Simulation summary

* C17H22B10 (space group P-1), at 0.5 GPa: r2SCAN+D3(BJ) (remark: doubtful: the cell isn't fully relaxed) electron effective mass 4.64 m₀
* Ru2VO6 (space group P-421m): SevenNet-l3i5 (machine-learned potential) (remark: doubtful: the cells may differ in a second way, such as a distortion that only some of them made, so their differences needn't come from the stated change) ΔE relative to the P42/mnm configuration -13.13 meV per atom
* ordered Cs1.5Na1.5P (space group P3m1): MACE-MPA-0 (machine-learned potential) wavenumber of the lowest-lying optical phonon at the Brillouin zone centre (negative if imaginary) 19.41 cm^-1
* Hf2SnS4Te2 (space group P3m1): vdW-DF-C09 DOS near EF (about ±0.2 eV) 0.229 states/eV per atom
* BaSrCuO2F2 (space group Cmcm): r2SCAN meta-GGA enthalpy of formation -2.82 eV atom⁻¹
* VPSe (space group Immm), +1.5% biaxial strain in the (001) plane: GGA-PBEsol DOS near EF (about ±0.2 eV) 0.817 states/eV per atom, spin polarisation near the Fermi level 17.23 %, largest local spin magnetic moment μ_spin 0.314 Bohr magnetons, elastic strain energy 5.567 meV per atom, average in-plane normal stress (+ tensile, − compressive) 3.881 GPa
* NaHgS (space group C2/m), on the lattice of NaHgSe: HSE06 hybrid DFT (remark: doubtful: it relaxed to a cell whose proportions differ from the given one's by over 8%) calculated minimum vertical band gap 2.832 eV
* Mn3Pt (space group Pm-3m), spins parallel: DFT-LDA (remark: doubtful) net magnetic moment μ 0.21 μB per atom